DFT (r2SCAN) run on Fe2TiAl (space group P4/mmm) finished: largest atomic magnetic moment = 1.97 Bohr magnetons, magnetization = 0.00 T, Fermi-level spin polarization magnitude = 0.0 %, energy by which FM order is favored over the best competing order = -71 meV per magnetic atom; vs experiment: Fe2TiAl (phase not stated): saturation moment per atom = 0.0275 μB (4.2 K)
r2SCAN+rVV10 run on K2NaCo(CN)6 (space group Fm-3m), no spin finished: E_f = -0.1 eV per atom
PBE+U linear response run on NaV2Br6 (space group Fdd2), transition: Curie finished: θCW (linear response) = 80 K, energy width of the spin-wave dispersion from a linear-response (LR) calculation = 36 meV, Dsw (linear response) = 48 meV Å²
r2SCAN+rVV10 run on LiClO4·H2O (space group P1) finished: V/N = 12 Å^3/atom
DFT (r2SCAN) run on NaTi2O4 (space group Cmcm) finished: net magnetic moment μ = 0.0 μ_B/atom
DFT (r2SCAN) run on Fe4NiZnB4 (space group Pmm2) finished: V/N = 9 Å^3/atom
DFT-PBE run on Y2NHCl2 (space group Ibam) finished: E_f = -1.7 eV per atom
r2SCAN+rVV10 run on Na3Co2S2Cl3 (space group I4/mmm) finished: mass density = 3.07 g cm⁻³, atomization energy per atom = 3.72 eV per atom, total density of states (TDOS) at EF = 0.192 per eV per atom
DFT (r2SCAN) run on Ni2Au7Ga3 (space group P4/mmm) finished: V/N = 15 Å^3/atom
r2SCAN+rVV10 run on Rb2PaF7 (space group C2/c) finished: computed electronic band gap = 4.7 eV
DFT (r2SCAN) run on NdVO2N (space group Pna2_1) (remark: 4f moments left out) finished: net magnetic moment μ = 0.0 μ_B/atom
PBE0 run on Sc2O2(SO4) (space group I222) finished: computed lowest direct bandgap = 6.82 eV, mass density = 3.53 g cm⁻³, formation energy ΔEcp relative to the most competing phases = 86 meV atom⁻¹